Simulation summary

| Compound | Symmetry | System | Method | Remark | Result |
|---|---|---|---|---|---|
| LaYCd6 | P4/mmm | - | HSE06 | - | bulk elastic modulus 57 GPa |
| tetragonal Pt2HfMgSr | I-4m2, No. 119 | - | HSE06 | doubtful: it includes the strain energy of another functional's geometry | formation energy per atom -0.9 eV per atom |
| Nb4N5 | I4/m | - | PET-MAD-S 1.6 (machine-learned potential) | - | formation energy per atom -1.3 eV per atom |
| tetragonal CaKAs | P4/nmm, No. 129 | V_As×, 24-atom host supercell, chemical potentials taken from the elemental phases | PET-OMat-S (machine-learned potential) | - | E_form 3.5 eV |
| tetragonal Pd4SrSi4 | I4/m, No. 87 | (100) face, 8.3 Å thin film | HSE06 | - | electronic density of states near the Fermi level (within about 0.2 eV) 0.177 states/eV per atom |
| triclinic ordered Ta0.375Nb0.625P | P1, No. 1 | Ge_P (site 1 of 5), substituted fraction x = 1/16 | HSE06 | doubtful: it includes the strain energy of another functional's geometry | substitution energy 2.1 eV |
| cubic TaGe | P213, No. 198 | (001) face, 5.1 Å thin film | PBEsol | - | electron work function 4.1 eV |
| hexagonal Mn6ZrGe6 | P6/mmm, No. 191 | (10-11) face, 7.7 Å thin film | r2SCAN | - | electronic density of states near the Fermi level (within about 0.2 eV) 0.571 states/eV per atom; spin polarisation in the vicinity of the Fermi level 5.34 %; max. atomic spin moment ms 3.606 μB |